Simulation summary

low-cristobalite SiO2 (101) facet terminated by single silanols at 4.9/nm², adsorbed product of the step O-Sn(NMe2)3* + H2O → O-Sn(NMe2)2(OH)* + HNMe2 (earlier: Sn(NMe2)4 binds at O-H and loses NMe2 as HNMe2), coverage 0.61 per nm² by r²SCAN on r²SCAN+rVV10 geometries (remark: the product may have lower forms) -> shift of the vacuum level by the adsorbate (relative to the adsorbate-free surface) -0.60 eV